Calculated properties

With a mean-field microkinetic model on RPBE//rev-vdW-DF2 (worse than guessing on published processes), we obtain for thermal ALD of MoSi2 on Si-terminated hexagonal MoSi2(10-11) from MoF6, then SiH3CH3 (doses: 10 Pa for 2 s then 100 Pa for 10 s, with 5 s purges) (remark: this model missed its lab check; some by-products' volatility is assumed; saturation is unsure, as dense layers rebuild the surface; no growth of MoSi2; that may be false, as this functional puts deposition too far uphill) a net growth per cycle (GPC) of Mo at 100 °C of 0.00 atoms/nm², a net growth per cycle (GPC) of Si at 100 °C of 0.00 atoms/nm², a net growth per cycle (GPC) of Mo at 200 °C of 0.00 atoms/nm², a net growth per cycle (GPC) of Si at 200 °C of 0.00 atoms/nm², a net growth per cycle (GPC) of Mo at 300 °C of 0.00 atoms/nm² and a net growth per cycle (GPC) of Si at 300 °C of 0.00 atoms/nm².